Compound	Space group	Method	Result
Cs2UI6	Fm-3m	r2SCAN+U	absolute value of the spin moment μS at the U site (SOC included) 1.91 μ_B
Sr2BiMnS5	Cmc21	r²SCAN	absolute value of the spin moment μS at the Mn site (SOC included) 3.46 μ_B